First-principles data

Crystal & Functional & Work of separation [J/m²] & Adhesion energy W$_{ad}$ (capped at twice the metal's surface energy) [J/m²] & Wetting angle θ [deg] & Interfacial distance [Å] \\
\hline
In(101) on Ta2C(01−11) (anti-CdI2 structure) & r2SCAN+rVV10 & 2.21 & 1.03 & 0 & 2.28 \\